DFT results

Calculations on a Hf atom (in a molecule with no bond to the surface; bonded to 4 N) of intact adsorbed Hf(NEt2)4 on α-cristobalite SiO2(101) surface with 2.4 OSi(CH3)3 and 2.4 OH groups per nm² (coverage = 0.61/nm2) with r²SCAN+rVV10 (remark: one of several forms of this termination) yield a smallest bonded Hf–N distance of 2.04 Å, a max. Hf-N bond distance of 2.05 Å and a vertical position with respect to the top non-H surface atom prior to adsorption of 2.4 Å. Calculations on a Hf atom (in C8H26HfN4; bonded to 4 N, and to 2 O of the surface) of reacted Hf(NMe2)4 (turned into C8H26HfN4 (with H2 from the slab, on O)) on hydroxylated monoclinic ZrO2(001), with 7.5 bridging OH per nm² (coverage 0.93 per nm²) with r²SCAN+rVV10 (remark: other products may be lower) yield a smallest bonded Hf–N distance of 2.06 Å, a max. Hf-N bond distance of 2.40 Å, a shortest Hf–O bond length to the surface of 2.02 Å, a longest adsorbate–surface Hf–O bond of 2.31 Å and a vertical position with respect to the top non-H surface atom prior to adsorption of 1.7 Å. With r²SCAN+rVV10, we obtain for a Hf atom (in C6H18HfN3; bonded to 3 N, and to 2 O of the surface) of the adsorbed product of the step O-H* + Hf(NMe2)4 → O-Hf(NMe2)3* + HNMe2 on hydroxylated ZnO(10-10) surface of wurtzite with 3.0 terminal OH, 3.0 bridging OH and 3.0 H2O molecules per nm² (coverage = 0.75/nm2) (remark: the product may have lower forms) a smallest bonded Hf–N distance of 2.04 Å, a max. Hf-N bond distance of 2.07 Å, a shortest Hf–O bond length to the surface of 2.11 Å, a longest adsorbate–surface Hf–O bond of 2.18 Å and a vertical position with respect to the top non-H surface atom prior to adsorption of 1.6 Å.